DFT results

crystal  symmetry  case  functional  remark  result
WMoS2Se2  P2/m  -  rVV10  -  formation enthalpy -0.72 eV atom⁻¹
(001)-oriented Ca2GeS4 surface  Fddd  3.8 Å film  r²SCAN+D3(BJ)  -  surface energy per unit area 0.56 J m-2
Ba2SiSe3S2  Cm  -  r2SCAN  -  average volume per atom 29.7 Å³/atom
Ba3SrIr2O8  Amm2  -  r2SCAN  -  D(E) averaged from about 0.4 eV below to about 0.4 eV above E_F 0.457 states/eV per atom
Cs3GeF7  P4/mbm  neutral native Cs interstitial, 44-atom cell  optPBE-vdW  -  net spin magnetization integrated over the cell 0.999 μB; largest on-site spin moment 0.376 μB
MgSc2Ge2  P4/mbm  neutral vacant Mg site, 30-atom cell, from the pure elements  r2SCAN  -  energy of formation 1.90 eV
Fe2Co5Si  Pbam  (100) surface, 4.8 Å film  PBEsol+DMFT  -  long-time d-shell moment in the paramagnet (maximum over sites) 2.735 μB; maximum equal-time d-shell moment 2.892 μB
CaMgCu2P2  P-3m1  neutral native P interstitial, 24-atom cell, from the pure elements  LDA  doubtful: it includes the strain energy of another functional's geometry  energy of formation 1.65 eV